r²SCAN+U gives Hg2O13Ta2Ti3 (C2/c) a first-step weight loss due to O2 release of 2.9 %.
r²SCAN+U predicts that Ba2AgWO6 (I4/m) has a first-step weight loss due to O2 release of 1.6 %.
r²SCAN+U gives FeO6Sr2Ti (P4/mmm) a first-step weight loss due to O2 release of 1.4 %.
r²SCAN+U predicts that Bi4O17V2W2 (P1) has a first-step weight loss due to O2 release of 1.3 %.